{"compound": "(110)-oriented AuGeZn surface", "space_group": "F4̄3m", "system": "4.3-Å-thick slab", "method": "HSE", "calculated energy gap [eV]": 0.00}